DFT results

DFT-r2SCAN run on Fe3PtNi4 in Cmmm finished: formation enthalpy = -0.2 eV atom⁻¹
DFT-PBEsol run on CuIn in P6/mmm, No. 191 finished: formation enthalpy = 0.0 eV atom⁻¹
PET-OMAD-S (machine-learned potential) run on In4PAsSb2 in Amm2, No. 38 finished: formation enthalpy = -0.1 eV atom⁻¹
DFT-HSE06 run on Li3PS3O in Cm, No. 8 (remark: doubtful: it includes the strain energy of another functional's geometry) finished: formation enthalpy = -1.4 eV atom⁻¹
DFT-r2SCAN run on Zr3Fe in Cmcm, No. 63 finished: formation enthalpy = 0.0 eV atom⁻¹
DFT-PBEsol run on TaRhCu4 in F-43m finished: formation enthalpy = -0.1 eV atom⁻¹
PET-MAD-S 1.6 (machine-learned potential) run on Ti4NbVSi4 in P4/m finished: formation enthalpy = -0.8 eV atom⁻¹
WC run on CuZnO2 in P3m1, No. 156 (remark: doubtful: it includes the strain energy of another functional's geometry) finished: formation enthalpy = -0.9 eV atom⁻¹
DFT-r2SCAN run on Rb3TaS2Se2 in Fmm2, No. 42 finished: formation enthalpy = -1.4 eV atom⁻¹
LAK run on Bi4Se4TeS in C2/m (remark: doubtful: it includes the strain energy of another functional's geometry) finished: formation enthalpy = -0.3 eV atom⁻¹
PET-MAD-S 1.6 (machine-learned potential) run on Ba2N2At in C2/c, No. 15 finished: formation enthalpy = -1.2 eV atom⁻¹
PET-OMat-S+D3(BJ) (machine-learned potential) run on CdMg2HgS3Se in Amm2 finished: formation enthalpy = -0.9 eV atom⁻¹